Calculations on CaF₂ in Pnnm, no. 58 with AM05 (remark: doubtful: it includes the strain energy of another functional's geometry) yield a relative energy (fluorite-type polymorph taken as zero) of 44.40 meV per atom.